DFT results

cleavage of the Si–Si bond in the Si cluster model SiHF2-SiH3 by aqueous NH2O⁻, 3 additional explicit H₂O, etchant at 1 mol L⁻¹, associative reaction path by ωB97M-V/SMD//B3LYP-D4 (remark: this method missed its lab check) → electronic energy of the fourth intermediate relative to the separated reactants (with the bond broken and a new group on the center) -119.4 kJ/mol, ΔE_TS5 for H transfer vs. separated reactants -105.4 kJ/mol, E_elec(PC) rel. to isolated reactants -232.3 kJ/mol